{"compound": "α-cristobalite SiO2(101) with a single-silanol density of 4.9 nm⁻²", "system": "band of the O-H stretch of hydrogen-bonded OH bonded to Si (the lower in wavenumber of 2 such; one mode per cell) at the reacting site after the step O-H* + RuCpEt(CO)2 → O-Ru(C5H5)(CO)2* + C2H6, cell area 1.6 nm²", "method": "r²SCAN+rVV10", "remark": "such values missed their lab check in r2SCAN+rVV10; the product may have lower forms; rough for a hydrogen-bonded group", "Morse-estimated fundamental ν_01 [cm^-1]": 3240}
{"compound": "(0001)-oriented β-Si3N4 with 6.0 NH2 and 6.0 NH surface species per nm²", "system": "band of the symmetric N-H stretch of weakly hydrogen-bonded NH2 bonded to Si (7 modes per cell) at the reacting site before the step N-H* + HfI4 → N-HfI3* + HI, cell area 1.5 nm²", "method": "r²SCAN+rVV10", "remark": "such values missed their lab check in r2SCAN+rVV10; rough for a hydrogen-bonded group", "Morse-estimated fundamental ν_01 [cm^-1]": 3340}